crystal	system	theory	remark	result
amorphous In-Ga-Zn oxide (In:Ga:Zn = 1:4:1)	Ga atom (bonded to 4 O; 3.61 Å from the defect) at an O vacancy (charge +2; the missing O was bonded to 1 In and 2 Ga; nearest metals Ga at 2.1 Å, In at 2.1 Å, Ga at 2.6 Å, Ga at 3.0 Å and In at 3.5 Å)	HSE06 on r²SCAN geometries	such values missed their lab check; a learned potential made the glass	nuclear quadrupole coupling constant C_Q of ⁷¹Ga 18.1 MHz
amorphous Ga-Zn oxide (Ga:Zn = 5:1)	Ga atom (bonded to 4 O; 2.93 Å from the defect) at an O vacancy holding one H (charge +1; as H on metal; the missing O was bonded to 3 Ga; nearest metals Ga at 1.6 Å, Ga at 2.0 Å, Ga at 3.0 Å, Ga at 3.1 Å and Zn at 3.3 Å)	HSE06 on r²SCAN geometries	such values missed their lab check; a learned potential made the glass; includes a lasting rearrangement of the glass	nuclear quadrupole coupling constant C_Q of ⁷¹Ga -18.5 MHz
a-GaZnO (Ga:Zn = 2:1)	Ga atom (bonded to 4 O; 3.93 Å from the defect) at interstitial H (charge -1; as a hydroxyl; nearest metals Zn at 2.3 Å, Ga at 2.4 Å, Ga at 2.5 Å, Zn at 2.6 Å and Ga at 3.3 Å)	DFT-r2SCAN	such values missed their lab check; a learned potential made the glass; it may ionize in a larger cell; metals trap two of the electrons	nuclear quadrupole coupling constant C_Q of ⁷¹Ga -14.3 MHz; asymmetry parameter η of the electric field gradient tensor 0.60
a-InGaO (In:Ga = 1:5)	Ga atom (bonded to 4 O at 1.82 to 1.92 Å), quenched structure 4, no defects	r²SCAN with semicore states	such values missed their lab check; a learned potential made the glass	nuclear quadrupole coupling constant C_Q of ⁷¹Ga 27.1 MHz